First-principles data

1. (001) rock salt burnt lime surface (Fm-3m, No. 225), t_film = 14.5 Å: DFT (LDA) VBM depth below vacuum 4.38 eV
2. brucite H2MgO2 (P-3m1), sheet, 2 layers: rVV10 VBM depth below vacuum 4.64 eV